When Hg3In2S6 in P3m1 is calculated with rev-vdW-DF2, the average volume per atom is 25 Å³ per atom.
We ran GGA-PBEsol on ordered Hf$_{0.5}$Zr$_{0.5}$O$_{2}$ in Pc, No. 7 (-1% (001) biaxial strain) and found that its average volume per atom is 11 Å³ per atom.